Formula	Symmetry	System	Functional	Remark	Result
Sc/Nb co-substituted Pca2₁ HfO2 (Sc on 6.25% of cation sites, Nb on 6.25% of cation sites)	-	stress-free, one Hf28Sc2Nb2O64 SQS, homogeneous ferroelectric reversal, oxygen shifting across the cation planes via the Pbcm phase	r2SCAN	not checked against measurements	polarization switching barrier 169.5 meV per formula unit; ΔE between final and initial polarization states, E_final − E_initial, with dopants kept on their original sites 1.3 meV per formula unit; spontaneous polarisation along c, taken as half the switched charge 69.3 μC cm⁻²
amorphous In-Zn oxide (In:Zn = 1:1)	-	O atom (bonded to 3 In and 1 Zn at 2.04 to 2.28 Å), defect-free, quenched sample 3	r2SCAN with semicore states	such values missed their lab check; a learned potential made the glass	NQCC C_Q for ¹⁷O -1.91 MHz
anatase O2Ti	-	N_i defect, under the most favourable growth conditions for the dopant, Δμ_N = -1.03 eV relative to the elemental phase	r2SCAN with HSE06 band edges	a lower state may be missing; an unsure finite-size correction; not checked against measurements	defect formation energy at the valence band maximum (q = +5) -4.21 eV
monoclinic GaInO4Zn	P2/m	nearest-neighbor H_i–O_i pair, Ga and Zn ordered in rows, charge 0, spin 1/2, about C1 symmetry, nucleus: Ga with 5 O at 1.84 to 2.17 Å, 3.58 Å from the atom with the most spin	PBEsol on HSE06 geometries	this charge is never the stable one	⁶⁹Ga nuclear quadrupole coupling eQV_zz/h 10.9 MHz; integrated spin magnetization in the atom's Voronoi volume 0.003 electrons